Calculated properties

Task: estimate the optB88-vdW//rev-vdW-DF2 result for Al(Me-amd)Cl₂* on Al-terminated RuAl(100) (Me-amd: N,N'-dimethylacetamidinate) (remark: the same calculation in rev-vdW-DF2 missed its lab check on binding energies).
Answer: harmonic free energy of adsorption at 10 Pa (400 °C) -0.21 eV

Task: estimate the rev-vdW-DF2 result for an ordered monolayer of the carboxylic acid C13H23F3O2 (R-COOH → RCOO* + ½ H2, R = 12,12,12-trifluorododecyl) on adsorbate-free Ta(110) surface (grafting density 3.72 molecules/nm², 2 per simulation cell) (remark: not checked against measurements).
Answer: work function of the uncoated surface 5.06 eV

Task: estimate the r2SCAN on HSE06 geometries result for Cd_Si in α-quartz silicon(IV) oxide in P3₂21 (charge +1, spin 3/2, about C1 symmetry, nucleus: Si with 4 O at 1.59 to 1.66 Å, 3.78 Å from the atom with the most spin) (remark: a lower, rearranged state exists).
Answer: net spin on the atom (in its Voronoi cell) -0.012 electrons

Task: estimate the PBEsol ΔSCF on r2SCAN+rVV10 geometries result for a Cl atom (in Cl4Ta; bonded to Ta) of the adsorbed product of the step TaCl5 → TaCl4* + Cl* on bare Rh(111) slab (areal coverage of 1.01 per square nanometer) (remark: not checked against measurements; the product may have lower forms).
Answer: core-level Cl 2p3/2 binding-energy shift (relative to Cl bonded to Ta in gaseous TaCl5, a mean over 5 such atoms, after adding the adsorbate-free surface's work function) -2.30 eV

Q: What does r2SCAN on HSE06 geometries give for the Mg_B–Mg_B center in hexagonal boron nitride (at the measured lattice, charge -1, spin 1/2, about C1 symmetry, nucleus: Mg with 4 N at 1.89 to 2.37 Å, part of the defect, 2.0 Å from the atom with the most spin) (remark: this charge is never the stable one; the isotropic part lacks core polarization)?
A: The isotropic ²⁵Mg hyperfine coupling a is 5.34 MHz and the axial ²⁵Mg hyperfine coupling b (A∥ = a + 2b) is -0.54 MHz.

Task: estimate the result of a mean-field microkinetic model on RPBE//rev-vdW-DF2 (worse than guessing on published processes) for thermal ALD of Ir on Ir(100) from Ir(EtCp)(chd), then H2 (doses: 10 Pa for 2 s then 100 Pa for 10 s, with 5 s purges, chd: 1,3-cyclohexadiene) (remark: this model missed its lab check; the model has no sink for the precursor's carbon, so any that stays limits growth; no growth of Ir; that may be false, as this functional puts deposition too far uphill).
Answer: net Ir growth per cycle (100 °C) 0.00 atoms/nm², net Ir growth per cycle (200 °C) 0.00 atoms/nm², net Ir growth per cycle (300 °C) 0.00 atoms/nm² and net Ir growth per cycle (400 °C) 0.00 atoms/nm²

Task: estimate the r2SCAN+rVV10 result for an N atom (bonded to 2 C, and to Hf of the surface) of intact adsorbed pyridine on hydroxylated (-111) surface of monoclinic HfO₂ (2.3 terminal OH/nm², 2.3 bridging OH/nm², 2.3 H₂O/nm²) (areal coverage of 0.76 per square nanometer).
Answer: bond length N-C 1.34 Å, bond length N-Hf (to the surface) 2.48 Å and height above the adsorbate-free surface's top heavy atom 0.5 Å

Q: What does DD-r2SCAN give for Cu_Ti in rutile titanium(IV) oxide (M_tot = 4 μ_B at q = +1, M_tot = 3 μ_B at q = 0) (remark: the same atoms are lower as another defect; depends on the cell's size; the host also self-traps holes; such values missed their lab check)?
A: The vertical photoionization energy (hole release from charge +1) is 1.66 eV.

Q: What does RPBE on rescaled r2SCAN geometries give for the V_Co–H complex in cobalt monosilicide in P2₁3 (H adjacent to 2 Co and 1 Si) (remark: not checked against measurements)?
A: The binding energy of interstitial H to the vacancy (positive if they attract, without zero-point energy) is 0.24 eV and the binding energy of interstitial H to the vacancy (positive if they attract, with zero-point energy from r2SCAN) is 0.26 eV.

Q: What does r2SCAN+rVV10 give for the reaction P=O + H2 → P(H)-OH of one molecule with one P=O bond in phosphosilicate glass (PSG) with P:Si = 1:8 (Si₃₂P₄O₇₄ model) (at one 1.45 Å bond picked as typical, with the attacked P bonded to O at 1.45, O at 1.57, O at 1.58 and O at 1.58 Å, and the double bond's O to 1 P, in the product) (remark: the glass is a bond-switching model)?
A: The distance from the attacked P to the double bond's O is 1.60 Å, the distance from the attacked P to the molecule's attacking H is 1.41 Å, the distance from the molecule's attacking H to the transferred H is 2.02 Å and the distance from the double bond's O to the transferred H is 0.98 Å.

Task: estimate the r2SCAN+rVV10 with HSE06 band edges result for interstitial Ru in Mg3CdTe4 in P-43m (an ordered alloy) (remark: a lower state may be missing).
Answer: zero phonon line (hole capture at charge 0) 1.56 eV, relaxation energy (hole capture at charge 0) 0.51 eV and emission width at 300 K (hole capture at charge 0) 0.39 eV

Task: estimate the HSE06 result for the S_As–Hᵢ center in cubic gallium monoarsenide (charge +1, spin 1/2, about C3v symmetry, nucleus: As with 4 Ga at 2.44 to 2.45 Å, 8.52 Å from the atom with the most spin, mean of 3 alike) (remark: this charge is never the stable one; rough, as it's sensitive to the k-mesh).
Answer: quadrupole coupling eQVzz/h of ⁷⁵As -5.45 MHz and field-gradient asymmetry η 0.14

Task: estimate the HSE06 (partly with r2SCAN force constants) + T-matrix and Boltzmann transport result for Hf_In in hexagonal indium mononitride (defect charge +1, conc. 1E20 cm-3, w/o free-carrier scattering, directional avg.) (remark: the same calculation in r2SCAN missed its lab check on dopants that give free carriers; the defect's scattering is probably a little low).
Answer: lattice thermal conductivity at 300 K (free paths limited by boundaries to 20 nm) 12.2 W/(m K), lattice thermal conductivity at 300 K (free paths limited by boundaries to 100 nm) 32.7 W/(m K) and lattice thermal conductivity at 300 K (free paths limited by boundaries to 1000 nm) 69.5 W/(m K)

Task: estimate the r2SCAN + one-dimensional multiphonon theory with HSE06 coupling result for the C_Si–C_Si center in beta-trisilicon tetranitride in P6₃/m (total magnetic moment 0 μB for q = -2 and 1 μB for q = -3, metastable configuration at q = -2) (remark: it has rearranged away from the named sites; one charge is never the lowest (negative U); the carrier changes its orbital on the way; one vibration describes it poorly; from an extrapolated curve; the repulsion is overstated; such values missed their lab check badly, and real capture can be far faster).
Answer: direct multiphonon capture cross-section at 300 K (electron capture at charge -2) 4.4e-21 cm²

Q: What does DD-PBE0 on r2SCAN geometries give for an Rh atom dissolved interstitially in amorphous La₂O₃ (most stable site in each amorphous cell, cell-averaged) (remark: not checked against measurements; a learned potential made the glass)?
A: The transition level above valence band (+3/+2) is 1.65 eV, the transition level above valence band (+2/+1) is 2.29 eV and the transition level above valence band (+1/-1) is 3.42 eV.

Task: estimate the r2SCAN+rVV10 with PBEsol's Born charges and ε∞ result for rutile-type TiO₂ with 1 Y and 1 Sb substituted on the Ti sublattice per 16-formula-unit cell (lowest-energy configuration found, relaxed at zero stress, space group Cm, ideal rutile axes a ≤ b, single domain, clamped, 0 K) (remark: this method missed its lab check; the rutile cell can't hold a distortion that may lower it; functionals disagree on how polar it is; the cell is polar, so this may be a frozen ferroelectric's response; undoped rutile TiO2 comes out much too soft).
Answer: permittivity between fields of ±1 MV/cm (along b) 204, polarization induced by 1 MV/cm (along b, in the stiffer sense) 17.58 μC/cm², energy density stored at 1 MV/cm (along b, in the stiffer sense) 6.68 J/cm³, polarization induced by 1 MV/cm (along b, in the softer sense) 18.29 μC/cm² and energy density stored at 1 MV/cm (along b, in the softer sense) 6.50 J/cm³